First-principles data

At the MS0 level, Na2PdH6 [#225] (uniaxial strain ∥ [001]: +3%) shows a volume of 10.7 Å³ per atom.

At the r2SCAN level, Hf2Si2SeS [#99] shows a volume of 17.4 Å³ per atom.

According to r2SCAN, SrAuGe3 [#107] (at the lattice parameters of SrAuSn3) has a mean distance to the nearest neighbour of 2.952 Å and a mean distance from the Ge site to its first shell of neighbours of 2.841 Å.

According to PBEsol, MgTa2Sn [#123] (at the lattice parameters of MgZr2Sn) has a resistivity times mean free path, ρλ (in the basal plane) of 20.36 10⁻¹⁶ Ω m² and a resistivity times mean free path, ρλ (along c) of 13.61 10⁻¹⁶ Ω m².

According to PBEsol, Gd2S3-type Sc2O3 [#62] has a calculated band gap of 2.30 eV. When Sc2O3 (cubic, Ia-3) is measured, the band gap is 6.0 eV.

According to mBEEF, Ge7Si [#160] (remark: doubtful: it includes the strain energy of another functional's geometry) has a formation energy of 0.02 eV per atom.

At the DD-PBE0 level, Y2H2TeSe3 [#6] shows a calculated band gap of 2.16 eV.

According to PBEsol, MnMo3Co4 [#139] has an energy of mixing from MoCo and MnCo in the P4/mmm structure of 18.06 meV/atom, a Poisson's ratio (Hill average) of 0.281, a longitudinal speed of sound in a polycrystal of 6.710 km/s, a transverse speed of sound in a polycrystal of 3.701 km/s and an elastic Debye temperature of 536.7 K.

At the r2SCAN level, Pb3Sn2Se2Te3 [#44] (remark: without LO-TO splitting) shows a highest zone-center phonon of 136 cm⁻¹.

At the WC level, TiWRuC [#187] shows a formation energy of -0.40 eV per atom.

According to evGW0@r2SCAN, MgIn2Se4 [I422] has a calculated band gap of 0.75 eV.

At the PET-OMat-S (machine-learned potential) level, B5N2P2As [#160] shows a shear modulus (Hill average) of 134.3 GPa, a Young's modulus (Hill average) of 323.1 GPa, an elastic constant C11 of 316.5 GPa, an elastic constant C12 of 112.7 GPa, an elastic constant C13 of 71.68 GPa and an elastic constant C33 of 506.7 GPa.

According to vdW-DF-cx, TaPtSe3Te [#8] ((100) in-plane biaxial strain of -1.2%) has a volume of 23.0 Å³ per atom.

According to PBEsol, VCrNi10 [#12] has a bulk modulus of 235 GPa.

At the r2SCAN level, NaLi3HfS4 [#215] shows a hole mass (harmonic mean over directions) of 1.975 m_e and a highest zone-centre vibration of the computed cell of 441.4 cm⁻¹.

At the r2SCAN level, ScCa2BiO6 [#146] (under +3.38% shear between [0001] and [11-20]) shows a mean distance to the nearest neighbour of 2.117 Å, a shortest distance from Ca to its first shell of neighbours of 2.313 Å and a longest distance from Ca to its first shell of neighbours of 2.504 Å.